DFT results

bare (001)-oriented monoclinic WO3 surface, ordered monolayer of the amine C10H6F17N (R-NH2 → RNH2*, R = 1H,1H,2H,2H-perfluorodecyl) / BEEF-vdW on rev-vdW-DF2 geometries (remark: not checked against measurements; a small difference, which magnifies errors) / ΔE per added molecule (1.84 → 3.69 molecules/nm², ΔE < 0 favorable): -2.1 eV